DFT results

DFT-r2SCAN run on BaMg₃GeN₄ (space group Cm) (remark: signs depend on the cell's orientation) finished: ions' part of the Pockels coefficient (r31) = -1.92 pm/V, ions' part of the Pockels coefficient (r62) = 1.67 pm/V, ions' part of the Pockels coefficient (r53) = -1.22 pm/V, ions' part of the Pockels coefficient (r51) = 0.40 pm/V, ions' part of the Pockels coefficient (r21) = 0.31 pm/V, ions' part of the Pockels coefficient (r13) = -0.22 pm/V
DFT-r2SCAN run on BaB12H12 (space group P31c) (remark: signs depend on the cell's orientation) finished: ions' part of the Pockels coefficient (r33) = -2.39 pm/V, ions' part of the Pockels coefficient (r51) = 1.45 pm/V, ions' part of the Pockels coefficient (r13) = 1.31 pm/V, ions' part of the Pockels coefficient (r11) = 0.00 pm/V
DFT-r2SCAN run on MgGa₂SnN₄ (space group I-42m) (remark: signs depend on the cell's orientation) finished: ions' part of the Pockels coefficient (r63) = 0.98 pm/V, ions' part of the Pockels coefficient (r41) = 0.96 pm/V
DFT-r2SCAN run on ZnBeS₂ (space group P-4m2) (remark: signs depend on the cell's orientation) finished: ions' part of the Pockels coefficient (r51) = 0.05 pm/V, ions' part of the Pockels coefficient (r13) = -0.21 pm/V
DFT-r2SCAN run on Sc₂VO₄(AsO₄) (space group I-4m2) (remark: signs depend on the cell's orientation) finished: ions' part of the Pockels coefficient (r13) = -2.15 pm/V, ions' part of the Pockels coefficient (r51) = 0.57 pm/V
DFT-r2SCAN run on AgZn₂GaSe₄ (space group I-42m) (remark: signs depend on the cell's orientation) finished: ions' part of the Pockels coefficient (r41) = 0.53 pm/V, ions' part of the Pockels coefficient (r63) = 0.33 pm/V
DFT-r2SCAN run on Zr₃O₃N₂ (space group Cm) (remark: signs depend on the cell's orientation) finished: ions' part of the Pockels coefficient (r62) = 2.07 pm/V, ions' part of the Pockels coefficient (r53) = -1.65 pm/V, ions' part of the Pockels coefficient (r21) = 1.22 pm/V, ions' part of the Pockels coefficient (r31) = -0.63 pm/V, ions' part of the Pockels coefficient (r11) = 1.07 pm/V, ions' part of the Pockels coefficient (r23) = 0.86 pm/V
DFT-r2SCAN run on Sc₃GaO₆ (space group Cmc2₁) (remark: signs depend on the cell's orientation) finished: ions' part of the Pockels coefficient (r33) = 2.28 pm/V, ions' part of the Pockels coefficient (r23) = -0.71 pm/V, ions' part of the Pockels coefficient (r13) = -0.52 pm/V, ions' part of the Pockels coefficient (r51) = -0.49 pm/V, ions' part of the Pockels coefficient (r42) = -0.31 pm/V
DFT-r2SCAN run on ferroelectric LiNbO₃ (space group R3c) (remark: signs depend on the cell's orientation) finished: ions' part of the Pockels coefficient (r33) = 22.0 pm/V, ions' part of the Pockels coefficient (r51) = 15.7 pm/V, ions' part of the Pockels coefficient (r13) = 7.99 pm/V, ions' part of the Pockels coefficient (r22) = 5.07 pm/V
DFT-r2SCAN run on K₂SnO₂ (space group P2₁2₁2₁) (remark: signs depend on the cell's orientation) finished: ions' part of the Pockels coefficient (r63) = 0.04 pm/V, ions' part of the Pockels coefficient (r52) = -0.42 pm/V, ions' part of the Pockels coefficient (r41) = -0.67 pm/V
DFT-r2SCAN run on sillenite Bi₁₂SiO₂₀ (remark: signs depend on the cell's orientation) finished: ions' part of the Pockels coefficient (r41) = 2.76 pm/V
r2SCAN and r2SCAN+rVV10 run on Cd₃Zn₂TeSe₄ (space group Imm2) (remark: signs depend on the cell's orientation) finished: ions' part of the Pockels coefficient (r42) = 0.37 pm/V, ions' part of the Pockels coefficient (r23) = 0.45 pm/V, ions' part of the Pockels coefficient (r51) = -0.55 pm/V, ions' part of the Pockels coefficient (r13) = -0.35 pm/V, ions' part of the Pockels coefficient (r33) = 0.18 pm/V
DFT-r2SCAN run on kesterite Ag₂ZnSiSe₄ (remark: signs depend on the cell's orientation) finished: ions' part of the Pockels coefficient (r41) = -1.10 pm/V, ions' part of the Pockels coefficient (r63) = -0.84 pm/V, ions' part of the Pockels coefficient (r51) = 0.20 pm/V, ions' part of the Pockels coefficient (r13) = -0.14 pm/V
DFT-r2SCAN run on inverse spinel MgIn₂O₄ (space group P4₁22) (remark: signs depend on the cell's orientation) finished: ions' part of the Pockels coefficient (r41) = 0.02 pm/V
DFT-r2SCAN run on TeOF₂ (space group P2₁) (remark: signs depend on the cell's orientation) finished: ions' part of the Pockels coefficient (r32) = 11.8 pm/V, ions' part of the Pockels coefficient (r12) = 6.10 pm/V, ions' part of the Pockels coefficient (r52) = -3.40 pm/V, ions' part of the Pockels coefficient (r22) = 1.85 pm/V, ions' part of the Pockels coefficient (r43) = 1.67 pm/V, ions' part of the Pockels coefficient (r41) = -0.81 pm/V
DFT-r2SCAN run on Ag₅PS₄Cl₂ (space group Amm2) (remark: signs depend on the cell's orientation) finished: ions' part of the Pockels coefficient (r33) = -5.90 pm/V, ions' part of the Pockels coefficient (r51) = -3.51 pm/V, ions' part of the Pockels coefficient (r42) = 1.42 pm/V, ions' part of the Pockels coefficient (r23) = 0.73 pm/V, ions' part of the Pockels coefficient (r13) = -0.06 pm/V